DFT results

- Ga vacancy decorated with H near the Al2O3 on As-terminated In0.5Ga0.5As(001) interface, 5.4 Å into the In0.5Ga0.5As from interface 1, the upper As-terminated (001) face of In0.5Ga0.5As against Al2O3: HSE06 hybrid DFT (remark: one site in one model; the defect moves or rebonds away from this site; not checked against measurements) binding energy (positive if bound) relative to interstitial H 9.1 Å into the In0.5Ga0.5As (Fermi level at the CBM of In0.5Ga0.5As) 1.67 eV